Calculated properties

Ru self-diffusion along the coincidence interface of Ru(0001) with TiN(001) (matched at 16:11 surface cells, rotated by 4.3°, TiN strained by 3.1% and -0.2%) was studied in PBEsol (remark: the same calculation in r2SCAN missed its lab check; an idealized interface), where its Ru vacancy migration energy along [2-1-10] equals 2.12 eV, its Ru vacancy migration energy along [01-10] equals 2.12 eV, its Ru self-interstitial Em ∥ [2-1-10] equals 0.97 eV and its Ru self-interstitial Em ∥ [01-10] equals 0.97 eV.
Ru self-diffusion along the coincidence interface of Ru(0001) with Ti(0001) (matched at 16:13 surface cells, rotated by 13.9°, Ti strained by 2.2% and 2.2%) was studied in PBEsol (remark: the same calculation in r2SCAN missed its lab check; an idealized interface; metastable, as the host can rebuild around the defect), where its Ru vacancy migration energy along [2-1-10] equals 1.22 eV, its Ru vacancy migration energy along [01-10] equals 1.22 eV, its Ru self-interstitial Em ∥ [2-1-10] equals 0.65 eV and its Ru self-interstitial Em ∥ [01-10] equals 0.65 eV.
Ru self-diffusion along the (11-22)[1-100] symmetric tilt grain boundary in hcp Ru was studied in RPBE (remark: the same calculation in r2SCAN missed its lab check), where its Ru vacancy migration energy along [1-100] equals 1.71 eV, its Ru vacancy migration energy along [11-2-3] equals 0.99 eV, its Ru self-interstitial Em ∥ [1-100] equals 1.73 eV and its Ru self-interstitial Em ∥ [11-2-3] equals 0.34 eV.
Within PBEsol, Ru self-diffusion along the coincidence interface of Ru(0001) with β-Si3N4(0001) (matched at 25:3 surface cells, rotated by 30°, Si3N4 strained by 2.6% and 2.6%) (remark: the same calculation in r2SCAN missed its lab check; an idealized interface) is found to have a Ru vacancy migration energy along [2-1-10] of 2.20 eV and a Ru vacancy migration energy along [01-10] of 2.20 eV.
Ru self-diffusion along the coincidence interface of Ru(0001) with N-terminated WC-type TaN(0001) (matched at 16:13 surface cells, rotated by 13.9°, TaN strained by 2.2% and 2.2%) was studied in RPBE (remark: the same calculation in r2SCAN missed its lab check; an idealized interface), where its Ru vacancy migration energy along [2-1-10] equals 1.78 eV, its Ru vacancy migration energy along [01-10] equals 1.78 eV, its Ru self-interstitial Em ∥ [2-1-10] equals 1.05 eV and its Ru self-interstitial Em ∥ [01-10] equals 1.05 eV.